{"compound": "amorphous Si2N2O", "system": "one Ar atom, at one cell's lowest site, centred 2.42 Å from the nearest atom of the undisturbed glass, closest contact Ar to O 2.61 Å, at rest", "method": "r2SCAN+rVV10", "remark": "a learned potential made the glass", "Bader charge on Ar [e]": -0.01, "maximum host-atom displacement [Å]": 0.21, "glass-network distortion energy ΔE_dist [eV]": 0.25}
{"compound": "vanadium–silver neutral-atom pair in isolation", "system": "energetically lowest electronic state obtained", "method": "scalar-relativistic r2SCAN", "HOMO eigenvalue at an interatomic distance of 0.25 Å [eV]": -1.07, "HOMO eigenvalue at an interatomic distance of 0.3 Å [eV]": -3.93, "HOMO eigenvalue at an interatomic distance of 0.35 Å [eV]": -3.56, "HOMO eigenvalue at an interatomic distance of 0.4 Å [eV]": -3.79, "HOMO eigenvalue at an interatomic distance of 0.45 Å [eV]": -3.82, "HOMO eigenvalue at an interatomic distance of 0.5 Å [eV]": -3.62}